Calculated properties

According to r2SCAN+rVV10, one Ne atom in amorphous organosilicate dielectric (SiCOH) averaging 0.67 methyl groups per silicon atom (simulated as Si₂₇C₁₈O₄₅H₅₄) (at one cell's bottleneck, centred 2.07 Å from the nearest atom of the undisturbed glass, closest contact Ne to H 2.48 Å) (remark: not checked against measurements; the glass is a bond-switching model) has a permeation activation energy EP (maximum along the most favorable pathway through the glass, measured from the free gas) of -0.04 eV, an activation energy for diffusion, from the most stable site to the top of the easiest path through the glass of 0.08 eV and a ZPVE contribution to the permeation energy barrier of 0.01 eV.

According to r2SCAN on r2SCAN+rVV10 geometries, one CO molecule in amorphous organosilica (SiCOH) with a quarter of its siloxane linkages replaced by Si-CH₂-Si (represented by Si₃₂C₁₆O₄₈H₃₂) (at one cell's bottleneck, in a ring of 7 Si and 7 O atoms, centred 2.46 Å from the nearest atom of the undisturbed glass, closest contact C to O 2.69 Å) (remark: not checked against measurements; the glass is a bond-switching model) has a permeation activation energy EP (maximum along the most favorable pathway through the glass, measured from the free gas) of 0.58 eV and an activation energy for diffusion, from the most stable site to the top of the easiest path through the glass of 0.66 eV.

According to PBE0-D3(BJ) on r2SCAN+rVV10 geometries, one N2 molecule in densified amorphous SiO2 (at one cell's bottleneck, in a ring of 7 Si and 7 O atoms, centred 1.85 Å from the nearest atom of the undisturbed glass, closest contact N to O 2.38 Å) (remark: not checked against measurements; the glass is a bond-switching model) has a permeation activation energy EP (maximum along the most favorable pathway through the glass, measured from the free gas) of 2.62 eV and an activation energy for diffusion, from the most stable site to the top of the easiest path through the glass of 2.28 eV.

According to rev-vdW-DF2 on r2SCAN+rVV10 geometries, one N2 molecule in hydrogenated amorphous silicon carbide (SiC:H) with 42% H (modelled as Si40C44H60) (at one cell's bottleneck, in a ring of 12 Si and 12 C atoms, centred 1.37 Å from the nearest atom of the undisturbed glass, closest contact N to H 2.19 Å) (remark: not checked against measurements; the glass is a bond-switching model) has a permeation activation energy EP (maximum along the most favorable pathway through the glass, measured from the free gas) of 2.24 eV and an activation energy for diffusion, from the most stable site to the top of the easiest path through the glass of 1.84 eV.

According to rev-vdW-DF2 on r2SCAN+rVV10 geometries, one H2 molecule in hydrogenated a-SiCN containing 21 atom % H (Si₄₆N₃₂C₂₆H₂₈ supercell) (at one cell's bottleneck, in a ring of 9 Si, 4 C and 5 N atoms, centred 1.55 Å from the nearest atom of the undisturbed glass, closest contact H to H 1.71 Å) (remark: not checked against measurements; the glass is a bond-switching model; for the intact gas, which may also react with the glass) has a permeation activation energy EP (maximum along the most favorable pathway through the glass, measured from the free gas) of 0.93 eV and an activation energy for diffusion, from the most stable site to the top of the easiest path through the glass of 1.04 eV.

At the r2SCAN+rVV10 level, one triplet O2 molecule in amorphous SiBCN with 8% H (modelled as Si28B24N54C8H10) (at one cell's bottleneck, in a ring of 7 Si, 4 B and 11 N atoms, centred 1.86 Å from the nearest atom of the undisturbed glass, closest contact O to H 2.14 Å) (remark: not checked against measurements; the glass is a bond-switching model; the search can miss sites where the gas takes an electron or reacts; for the intact gas, which may also react with the glass) shows a permeation activation energy EP (maximum along the most favorable pathway through the glass, measured from the free gas) of 0.72 eV and a ZPVE contribution to the permeation energy barrier of 0.05 eV.

According to PBE0-D3(BJ) on r2SCAN+rVV10 geometries, one H2 molecule in amorphous SiOCN network in which 11% of the atoms are hydrogen (simulation cell Si₄₀O₄₀N₁₈C₁₀H₁₄) (remark: not checked against measurements; the glass is a bond-switching model; in some cells the top is approximate, as no saddle converged, or one of the path's saddles is unconfirmed, so the barrier may be too low) has an overall permeation barrier along the optimal minimum-energy path (MEP) through the glass, referenced to the isolated gas species (5-cell median) of 0.14 eV and a diffusion energy barrier ΔE_diff (top of the easiest pathway through the glass, with the lowest-energy site as zero), median value for 5 cells of 0.31 eV.

According to r2SCAN+rVV10, one N2 molecule in Si₃₂P₄O₇₄ model of phosphosilicate glass with one phosphorus atom per eight silicon atoms (at one cell's bottleneck, in a ring of 9 Si, 1 P and 10 O atoms, centred 2.15 Å from the nearest atom of the undisturbed glass, closest contact N to O 2.56 Å) (remark: not checked against measurements; the glass is a bond-switching model) has a permeation activation energy EP (maximum along the most favorable pathway through the glass, measured from the free gas) of 0.79 eV, an activation energy for diffusion, from the most stable site to the top of the easiest path through the glass of 1.01 eV and a ZPVE contribution to the permeation energy barrier of 0.06 eV.